First-principles data

r2SCAN ΔSCF gives an O atom (of a hydroxyl; neighbours Ga at 1.90 Å (which has 4 O), In at 2.32 Å (6 O); H at 0.982 Å; 0.98 Å from the defect) at interstitial H (charge -1; as a hydroxyl; nearest metals Ga at 2.4 Å, Zn at 2.6 Å, In at 2.8 Å, Ga at 3.1 Å and Zn at 3.3 Å) in InGaZnO₄ (amorphous) (remark: a learned potential made the glass; metals trap two of the electrons, and in HSE06 such forms are almost never as stable as charge +1; includes a lasting rearrangement of the glass; without the cell's charged background, about 0.2 eV higher per unit of positive charge) a ΔEB(O 1s) with respect to the pristine-film O average of 1.29 eV.

PBEsol + Landauer transport gives the chlorine impurity in the Σ = 5 (001) twist grain boundary of bcc molybdenum (interstitial occupancy, solute areal density of 2.01×10¹⁴ cm⁻²) (remark: the same calculation in r2SCAN missed its lab check on pure metals' clean boundaries; may not be converged) an impurity-induced excess boundary resistance (resistance × area) of 0.25 fΩ m², a resistance-area product of 1.32 fΩ m², a R̄ of 62.7 % and a ballistic Landauer conductance per unit area of 0.4752 ×10¹⁵ S/m².

HSE06 on r2SCAN geometries gives an In atom (neighbours O at 2.08, 2.13, 2.13, 2.15 and 2.35 Å; nearest metal In at 3.19 Å; 2.75 Å from the defect) at an O vacancy (charge +2; the missing O was bonded to 2 In and 2 Zn; nearest metals In at 2.0 Å, Zn at 2.4 Å, In at 2.7 Å, Zn at 2.8 Å and In at 3.4 Å) in amorphous In-Ga-Zn oxide (In:Ga:Zn = 4:1:1) (remark: such values missed their lab check, which had only other elements; a learned potential made the glass; includes a lasting rearrangement of the glass) a C_Q(¹¹⁵In) of -223 MHz and an asymmetry parameter η of the electric field gradient tensor of 0.63.

rev-vdW-DF2 gives the decomposition step of surface-bound cyclic C(CH₂CH₃)(SiCl₂)CHCHCHCH to cyclic C(CH₂CH₃)(SiCl)CHCHCHCH plus adsorbed Cl on Ni/Si-terminated NiSi(111) (remark: the saddle has no imaginary mode on a rigid slab; the barrier may be too low, as DFT didn't follow the whole path) a dTS(Si-Cl), breaking bond of 3.71 angstrom, a net charge on the adsorbate at the saddle point (Bader partitioning) of -1.57 e and a zero-point vibrational energy correction to the forward reaction barrier of -0.01 eV.

RPBE on rescaled rev-vdW-DF2 geometries predicts that Ta in place of one Ir atom in the top plane of the Ir(100) surface (remark: the same calculation in rev-vdW-DF2 missed its lab check on pure metals; the real surface reconstructs, unlike this one) has a substitution energy of Ta for Ir relative to bulk Ta and bulk Ir of -1.51 eV and a segregation energy relative to the equivalent site 3.8 Å below the surface (negative if this site is favored) of 0.38 eV.

HSE gives F on O's site next to a vacancy of O in monoclinic HfO2 (P21/c) (charge 0, spin 1/2, on the O site with 4 Hf at a mean 2.20 Å and the O site with 3 Hf at a mean 2.08 Å, about C1 symmetry, nucleus: Hf with 6 O at 2.04 to 2.25 Å, 3.29 Å from the atom with the most spin) (remark: hardly checked against measurements for such a metal; the orbital term is left out, and may be large; the isotropic part lacks core polarization) a ¹⁷⁷Hf A-tensor eigenvalue of smallest magnitude of 37.9 MHz, a ¹⁷⁷Hf principal hyperfine coupling constant (middle by magnitude) of 41.0 MHz and a ¹⁷⁷Hf HFC principal value Aii (greatest in magnitude) of 53.9 MHz.

RPBE//r2SCAN+rVV10 predicts that the etch step (*O)2TiF2 + H2O(g) → (*O)TiF2(OH) + *OH (H2O breaking the Ti-O back bond; once the site has reacted with 1 HF; Ti in place of the reacting Si atom; the site also has a dative bond to *OH) on low-cristobalite SiO₂(101) carrying 4.9 single silanol (≡Si–OH) sites per nm² (simulation box with 1.63 nm² in-plane area) (remark: not checked against measurements) has an adsorption energy of the pre-reaction complex (negative if exothermic) of -0.10 eV and a relative energy of the product (separated reactants = 0) of 0.41 eV.

HSE06-D3(BJ)//r2SCAN+rVV10 predicts that the reaction O-H* + MoO2(acac)2 → O-MoO2(acac)* + Hacac (MoO2(acac)2 = bis(acetylacetonato)dioxomolybdenum) on β-Si₃N₄(0001) surface with OH and NH densities of 6.0 and 6.0 nm⁻², respectively (1.50 nm² of surface per supercell) (remark: not checked against measurements; the slab has a lower form) has a ΔE, separated reactants → adsorbed products of -1.14 eV, a reaction energy between isolated reactants and isolated products of -0.53 eV and an E_des of the gaseous product of 0.60 eV.

HSE gives chlorine adatom on a single layer of InSe in vacuum, with no substrate a lowest-energy charge state for a mid-gap Fermi level of 1 e, a maximum stable charge state of 1 e and a minimum stable defect charge q_min of -1 e.

r2SCAN+SOC + Boltzmann transport with a constant relaxation time predicts that Ir1 Li1 Sn4 (I4/mcm) (geometry optimized at the r²SCAN level) (remark: the same calculation in r2SCAN missed its lab check on Hall coefficients for a constant mean free path; the mean Hall coefficient's sign depends on the scattering that is assumed; so anisotropic that a polycrystal's value can lie far from the mean) has a low-field Hall coefficient R0 for H ∥ a at T = 295 K of 17.8 ×10⁻¹⁰ m³/C, an ordinary Hall coefficient R0 in the low-field limit (T = 295 K, H ∥ c, negative for electrons) of 9.00 ×10⁻¹⁰ m³/C and a direction-averaged initial slope dρ_H/dB of the ordinary Hall resistivity at 295 K (negative if electron-like) of 14.9 ×10⁻¹⁰ m³/C.

ωB97X-D3(BJ) predicts that gaseous TeH(OSiMe3)⁻ (doublet, anion of: hydrido(trimethylsiloxo)tellurium) has a charge on the Te atom from Hirshfeld population analysis (HPA) of -0.26 e, a Hirshfeld charge of the lone H atom attached to the central Te atom of -0.03 e, a Hirshfeld charge on the trimethylsiloxo ligand of -0.71 e, an unpaired spin population on tellurium from Hirshfeld analysis of 0.73, a net Hirshfeld spin population at the lone H ligand of the central Te of 0.01 and a Hirshfeld spin population on the trimethylsiloxo ligand of 0.26.

r2SCAN-D4//ωB97X-D3(BJ) gives the gas-phase reaction e + SOCl → SCl + O⁺ + 2e (remark: not checked against measurements) a thermodynamic threshold energy at 0 K of 18.71 eV.

LDA + Kubo-Greenwood on PBEsol geometries gives random substitution of ruthenium by copper in Al1 Ru1 (Pm3̄m) (Ru-site fraction 12%, overall site fraction 6.1/100, no phonons, direction-averaged) (remark: not checked against measurements) a residual resistivity ρ0 of 26.9 μΩ·cm and a ratio of residual resistivity ρ0 to defect content of 4.4 μΩ cm per % of sites.

r2SCAN+rVV10 gives the reaction Cu* + Hhfac(g) → Cu(hfac)* + H* (on O) at a top Cu atom (originally bonded to 1 O) on (111)-oriented Cu₂O with a clean surface (periodic surface cell, 1.24 nm² in area) (remark: not checked against measurements) a ΔE_uptake of the ligand of -1.71 eV.

harmonic free energies on RPBE//rev-vdW-DF2 gives NH₃-covered Cu(111) (slab area 0.9 × 10⁻¹⁴ cm² per cell) (remark: rough, and ignores reactions) a coverage in equilibrium with 10 Pa of NH₃ at 200 °C of 0.0 per nm², a coverage in equilibrium with 10 Pa of NH₃ at 300 °C of 0.0 per nm² and a coverage in equilibrium with 10 Pa of NH₃ at 400 °C of 0.0 per nm².

r2SCAN + T-matrix and Boltzmann transport predicts that Sn(Ga) in β-Ga₂O₃ (direction-averaged, octahedral Ga position, defect charge +1, carrier scattering of phonons omitted) (remark: this method missed its lab check on dopants that give free carriers; the defect's scattering is probably a little low) has a lattice thermal conductivity κL (300 K, 1e17 defects/cm³) of 18.7 W/m·K, a lattice thermal conductivity (LTC) with 1 × 10^18 defects/cm^3 at T = 300 K of 18.7 W/m·K, a κph (T = 300 K, n_def = 1 × 10¹⁹ cm⁻³) of 18.6 W/m·K, a lattice thermal conductivity κL (300 K, 1e20 defects/cm³) of 17.6 W/m·K and a phononic thermal conductivity at 300 K with 1 × 10²¹ defects per cubic centimetre of 12.8 W/m·K.

transition-state theory on r2SCAN+rVV10 gives the reaction Si-CH3 + H2O → Si-OH + CH4 of one molecule with one Si-CH3 bond in a-SiC:H with 42 at.% H (modeled as Si₄₀C₄₄H₆₀) (site: one bond selected for low TS energy, length: 1.85 Å, attacked Si neighbours: 4 C, leaving C neighbours: 3 H + 1 Si, angles to the bond at C: 105°, 111°, 116°) (remark: not checked against measurements; the glass is a bond-switching model; may be several orders of magnitude too high; no tunnelling or back reaction) a common logarithm of the rate constant in s⁻¹ at T = 25 °C, given a molecule neighboring the bond of -22.3 and a common logarithm of the rate per bond in s⁻¹ at sorption equilibrium with 1 bar of gas at 25 °C of -22.4.

r2SCAN+rVV10 gives a Pca2_1 ZrO₂ (001) slab in vacuum (4 cation layers) (Ps along c, 1 × (OH⁻ on the + face, H⁺ on the − face) adsorbed per cell of area 27 Å²) (remark: not checked against measurements; rough, as the bare film leaves this phase) a ΔE per surface charge pair added by H₂O uptake, vs. the bare slab (negative if favorable) of -1.079 eV.

r²SCAN predicts that Mg-doped monoclinic ZrO₂ (P21/c) with Mg on 3.12% of cation sites and charge-compensating vacancies on 1.56% of O sites (lattice-matched to the polar phase's (001) plane under -1% biaxial strain, own minimum-energy orientation, cation disorder from a single Zr₃₁MgO₆₃ SQS) (remark: not checked against measurements) has an energy above the polar Pca2_1 film of -39.0 meV per formula unit.

r2SCAN molecular dynamics gives the As primary knock-on atom (PKA) in As1 Ga1 (F4̄3m) (14.3 eV PKA bonded to 4 Ga, 144-atom supercell, 0 K, recoil along [0.75 0.4 1], 54° from the direction to a bonded neighbor, impact parameter 1.3 Å relative to the As atom 3.8 Å ahead, single trajectory) an E_pot(t = 6.74 fs) − E_pot(perfect crystal) of 0.74 eV, an E_pot(t = 8.64 fs) − E_pot(perfect crystal) of 1.13 eV, an E_pot(t = 12.54 fs) − E_pot(perfect crystal) of 1.98 eV, an E_pot(t = 18.65 fs) − E_pot(perfect crystal) of 3.08 eV, an E_pot(t = 27.3 fs) − E_pot(perfect crystal) of 4.00 eV and an E_pot(t = 41.61 fs) − E_pot(perfect crystal) of 6.77 eV.

r2SCAN+rVV10//rev-vdW-DF2 gives the reaction H2O* → OH* + H* on Al/Rh-terminated RhAl(110) (remark: the same calculation in rev-vdW-DF2 missed its lab check) a forward activation barrier from the adsorbed reactant of 0.57 eV and a transition-state energy referenced to the vapor-phase reactant of -0.03 eV.

scalar-relativistic r2SCAN predicts that an isolated neutral S–Tc atom pair (lowest-energy electronic solution found) has a HOMO energy at 0.25 Å of -5.37 eV, a HOMO energy at 0.3 Å of -5.38 eV, a HOMO energy at 0.35 Å of -5.14 eV, a HOMO energy at 0.4 Å of -4.62 eV, a HOMO energy at 0.45 Å of -4.60 eV and a HOMO energy at 0.5 Å of -4.85 eV.

r2SCAN+rVV10 predicts that AlN constrained to the flat-layered hexagonal structure with Y (16.7% of total cations) progressively filling consecutive cation layers stacked along [0001] (Al₄₀Y₈N₄₈ supercell, cell shape and volume relaxed to zero stress) has an average Bader charge of Al of 2.50 e, an average Bader charge of Y of 1.95 e and an average Bader charge of N of -2.41 e.

PBEsol on rescaled r2SCAN geometries gives Ru (P6₃/mmc) (remark: not checked against measurements) a ballistic conductance per cross-sectional area of the bulk crystal for [112̄0] transport at 300 K of 1.47 ×10¹⁵ S/m².